Computed values

Crystal, Case, Functional, Remark, Result
Mo(110) (clean surface), "reaction Mo(cht)(CO)3 → Mo(cht)(CO)2* + CO* (Mo(cht)(CO)3 = tricarbonyl(cycloheptatriene)molybdenum), 1.12 nm² cell", optB88-vdW//r2SCAN+rVV10, not checked against measurements, "ΔEr for forming the adsorbed products from the non-interacting reactants, with the surface annealed -5.29 eV"
"loss of one H atom from adsorbed CHCHCCHO to the Ru(10-15) surface, leaving CHCHCCO* and H*", -, RPBE//rev-vdW-DF2, not checked against measurements, reaction energy at infinite separation of the adsorbed species -0.09 eV